Calculated properties

Within GGA-PBEsol, RbMn₄CrS₈ (Cm, monoclinic) is found to have a density of 4.432 g/cm³, a mean distance to the nearest neighbour of 2.354 Å, a lattice constant a of 17.24 Å, a lattice constant b of 3.319 Å, a lattice constant c of 8.303 Å and a β of the conventional cell of 104.6 °.